Calculated properties

formula, space group, case, theory, remark, result
AuNbZr₂, No. 123, -, r2SCAN, -, electronic DOS in a window of about ±0.4 eV centered on the Fermi energy 0.980 states/eV per atom
InZn₂AgSr, No. 5, "Au-for-Ag substitution (Au_Ag), 1 in 5", r2SCAN, -, electronic DOS in a window of about ±0.4 eV centered on the Fermi energy 0.470 states/eV per atom
WC-type ZrTe, -, "Ca-for-Zr substitution (Ca_Zr), 5.56% Ca", LDA, -, electronic DOS in a window of about ±0.4 eV centered on the Fermi energy 0.475 states/eV per atom
Al₂CoRh, No. 225, "neutral missing Rh atom (v_Rh), 32-atom cell", LDA, -, electronic DOS in a window of about ±0.4 eV centered on the Fermi energy 0.352 states/eV per atom
Ti2C, Fd-3m, "Ge substituting for Ti, 1 in 32", r2SCAN, -, electronic DOS in a window of about ±0.4 eV centered on the Fermi energy 0.514 states/eV per atom
Al8N4P2SbAs, Pm, -, TM, -, electronic DOS in a window of about ±0.4 eV centered on the Fermi energy 0.184 states/eV per atom
V₃Ag₂S₆Se, No. 189, -, r2SCAN+rVV10, -, electronic DOS in a window of about ±0.4 eV centered on the Fermi energy 0.450 states/eV per atom
Fe₃VTa₂, No. 166, "neutral vanadium on the Fe site, 24-atom cell", r2SCAN, doubtful, electronic DOS in a window of about ±0.4 eV centered on the Fermi energy 0.804 states/eV per atom; spin polarization near the Fermi level 20.51 %; total spin magnetic moment of the cell 20.1 Bohr magnetons; maximum site-projected spin moment 2.345 Bohr magnetons
rock-salt BiLu, -, -, PBEsol, -, electronic DOS in a window of about ±0.4 eV centered on the Fermi energy 0.170 states/eV per atom
Al₃Ag₄, No. 146, "neutral interstitial H (Hᵢ), 28-atom cell", WC, -, electronic DOS in a window of about ±0.4 eV centered on the Fermi energy 0.302 states/eV per atom
BiPtBa, No. 187, -, MS1, -, electronic DOS in a window of about ±0.4 eV centered on the Fermi energy 0.647 states/eV per atom
Mn₃Cr₃Te₈, No. 166, "Fe-for-Mn substitution (Fe_Mn) (6-fold site), 1 in 6", optPBE-vdW, -, electronic DOS in a window of about ±0.4 eV centered on the Fermi energy 0.551 states/eV per atom; spin polarization near the Fermi level -3.84 %; total spin magnetic moment of the cell 43.61 Bohr magnetons; maximum site-projected spin moment 4.065 Bohr magnetons
La2PtZn3Ga4, P-4m2, "neutral Zn interstitial, 30-atom cell", PBEsol, -, electronic DOS in a window of about ±0.4 eV centered on the Fermi energy 0.373 states/eV per atom
Ag₅Pt, No. 123, "neutral missing Pt atom (v_Pt), 24-atom cell", r2SCAN+D3(BJ)-ATM, -, electronic DOS in a window of about ±0.4 eV centered on the Fermi energy 0.321 states/eV per atom
Pd2AuSi4, R-3m, "neutral Si-on-Au antisite, 28-atom cell", LDA, -, electronic DOS in a window of about ±0.4 eV centered on the Fermi energy 0.321 states/eV per atom
AlGaIn₄Sb₆, No. 25, "Pb-for-In substitution (Pb_In) (site 2 of 4), 1 in 8", r2SCAN, -, electronic DOS in a window of about ±0.4 eV centered on the Fermi energy 0.415 states/eV per atom
In₄Ba₉N, No. 2, -, r2SCAN+SOC, -, electronic DOS in a window of about ±0.4 eV centered on the Fermi energy 0.964 states/eV per atom
V₅Se₄, No. 87, "La-for-vanadium substitution (La_V) (12-fold site), 1 in 15", PBEsol, -, electronic DOS in a window of about ±0.4 eV centered on the Fermi energy 0.828 states/eV per atom
Mo₂Ta₅, No. 166, -, PBEsol, -, electronic DOS in a window of about ±0.4 eV centered on the Fermi energy 0.938 states/eV per atom; Hill shear modulus 74.12 GPa; Hill Young's modulus E_H 200.5 GPa; elastic tensor component C11 314.9 GPa; elastic tensor component C12 185.8 GPa; elastic tensor component C13 169.0 GPa
NiCoPt₂Pd, No. 99, -, PBEsol, -, electronic DOS in a window of about ±0.4 eV centered on the Fermi energy 1.356 states/eV per atom; spin polarization near the Fermi level -38.51 %; maximum site-projected spin moment 1.893 Bohr magnetons
Pd₃SrP, No. 6, "Se-for-P substitution (Se_P), 1 in 6", r2SCAN, -, electronic DOS in a window of about ±0.4 eV centered on the Fermi energy 0.313 states/eV per atom
CuZnBi, F-43m, -, LDA, -, electronic DOS in a window of about ±0.4 eV centered on the Fermi energy 0.338 states/eV per atom
NiCu₃PdSc, No. 160, -, PBEsol, -, electronic DOS in a window of about ±0.4 eV centered on the Fermi energy 0.470 states/eV per atom; mixing enthalpy with respect to F-43m ScPdNi₄ and F-43m ScPdCu₄ -12.40 meV atom⁻¹
Ir₅ZrP, No. 123, "Na-for-Zr substitution (Na_Zr), 1 in 4", r2SCAN+SOC, -, electronic DOS in a window of about ±0.4 eV centered on the Fermi energy 0.664 states/eV per atom
FeNbB₄, No. 191, -, r2SCAN+rVV10, -, electronic DOS in a window of about ±0.4 eV centered on the Fermi energy 0.366 states/eV per atom
AgAu₂PdBa₆, No. 146, "neutral Pd on the Au site (Pd_Au) (7-fold site), 30-atom cell", HSE06, -, electronic DOS in a window of about ±0.4 eV centered on the Fermi energy 0.561 states/eV per atom
Mo₃K₂As₃, No. 187, -, rev-vdW-DF2, -, electronic DOS in a window of about ±0.4 eV centered on the Fermi energy 0.543 states/eV per atom
Ga6Al2N5P3, Cm, "neutral Ga interstitial, 32-atom cell", HSE06, -, electronic DOS in a window of about ±0.4 eV centered on the Fermi energy 0.111 states/eV per atom
GaGe₂Sb, No. 122, "neutral missing Sb atom (v_Sb), 32-atom cell", mBEEF, -, electronic DOS in a window of about ±0.4 eV centered on the Fermi energy 0.183 states/eV per atom
SrMgAu5, I-4m2, "Cd substituting for Mg, 1 in 4", OFR2, -, electronic DOS in a window of about ±0.4 eV centered on the Fermi energy 0.331 states/eV per atom
NiRuHfSi₂, No. 119, -, LDA, -, electronic DOS in a window of about ±0.4 eV centered on the Fermi energy 0.476 states/eV per atom
Ga₂In₂BAs₅, No. 160, "Si-for-As substitution (Si_As) (next to 1 Ga and 3 In), 20% Si", OFR2, -, electronic DOS in a window of about ±0.4 eV centered on the Fermi energy 0.162 states/eV per atom